{"compound": "ZrC(100)/Bi2Al4O9(100) Schottky contact, lattice match 3", "method": "r²SCAN+rVV10 with HSE06 band edges", "remark": "this method failed a lab check: a barrier's change between two metals on one substrate", "electron barrier [eV]": 2.16, "hole barrier [eV]": 1.70}
{"compound": "1L SnS2/RuAl(110) interface", "method": "r²SCAN+rVV10 with HSE06 band edges", "remark": "the sheet didn't stay whole; this method failed a lab check: a barrier's change between two contacts, against spectra", "electron barrier [eV]": 0.735, "hole barrier [eV]": 1.73}